DFT results

| crystal | space group | system | method | result |
|---|---|---|---|---|
| monoclinic RhS4Sb | #12 | mobile electrons | HSE06+SOC | Seebeck coefficient (1e+18 cm⁻³ doping, 900 K) -745 μV/K; Seebeck coefficient (1e+19 cm⁻³ doping, 900 K) -547 μV/K; Seebeck coefficient (1e+20 cm⁻³ doping, 900 K) -349 μV/K; Seebeck coefficient (1e+21 cm⁻³ doping, 900 K) -154 μV/K |
| triclinic ordered TiGe0.125Si0.875 | #2 | 3d core orbital of germanium, reference: germanium, in space group 227 | r²SCAN | binding energy with respect to E_F 28.70 eV; core-level shift -0.66 eV; initial-state core-level shift -0.43 eV; screening correction to the initial-state core-level shift -0.23 eV |